First-principles data

* BN(0001) [P63/mmc] deposited on ZnTe(110) [F-43m]: r2SCAN+rVV10 with HSE06 band edges valence band offset Ev(BN) − Ev(ZnTe) -1.21 eV, conduction band offset Ec(BN) − Ec(ZnTe) 2.27 eV
* Cs2S(001) [Pnma] deposited on CaSnO3(010) [Pnma]: r2SCAN+rVV10 with HSE06 band edges valence band offset Ev(Cs2S) − Ev(CaSnO3) 2.05 eV, conduction band offset Ec(Cs2S) − Ec(CaSnO3) 1.06 eV
* NaCl(110) [Fm-3m] deposited on Bi2Se3O10(110) [C2/c], lattice match 2: r2SCAN+rVV10 with HSE06 band edges valence band offset Ev(NaCl) − Ev(Bi2Se3O10) 0.579 eV, conduction band offset Ec(NaCl) − Ec(Bi2Se3O10) 2.57 eV
* P42/mnm MgF2(100) on I-42d AgAlTe2(110): r2SCAN+rVV10 with HSE06 band edges valence band offset Ev(MgF2) − Ev(AgAlTe2) -6.01 eV, conduction band offset Ec(MgF2) − Ec(AgAlTe2) 1.66 eV